Computed values

- the reaction HCl* → Cl* + H* on Si-terminated PtSi(011) (axes b < a < c): harmonic transition-state theory on RPBE//rev-vdW-DF2 log10 of the forward rate constant in s⁻¹ at 200 °C 10.6, log10 of the forward rate constant in s⁻¹ at 300 °C 10.8, log10 of the forward rate constant in s⁻¹ at 400 °C 10.9, log10(k_rev/s⁻¹) at 300 °C, per site at unit coverages -4.6, log10 of the reactive sticking coefficient at 300 °C -3.9
- reaction Rh(Me-amd)* + O* → Rh* + CH3NC(CH3)(O)NCH3* on Rh(111), Me-amd: N,N'-dimethylacetamidinate: harmonic transition-state theory on r²SCAN+rVV10//rev-vdW-DF2 (remark: the same calculation in rev-vdW-DF2 missed its lab check on barriers; the saddle is only one stage's, and another may be higher; the barrier may be too low, as DFT didn't follow the whole path; DFT didn't follow the whole path; the slab's lower magnetic state isn't used) log₁₀(k_1/s⁻¹), forward step, per site with θ = 1 for each adsorbed reactant, T = 200 °C 0.7, log₁₀(k_1/s⁻¹), forward step, per site with θ = 1 for each adsorbed reactant, T = 300 °C 2.7, log₁₀(k_1/s⁻¹), forward step, per site with θ = 1 for each adsorbed reactant, T = 400 °C 4.1